Calculated properties

CaRhAl11 (space group C2/m) by r2SCAN meta-GGA => volume 16.9 Å³/atom
TiKI$_{3}$ (space group #1) by r2SCAN+U+rVV10 => volume 38.3 Å³/atom
Na$_{6}$Br$_{5}$Cl (space group #12) by r2SCAN+rVV10 => volume 25.0 Å³/atom
Ga$_{4}$CuPd$_{3}$Y$_{2}$ (space group #115) by r2SCAN meta-GGA => volume 18.1 Å³/atom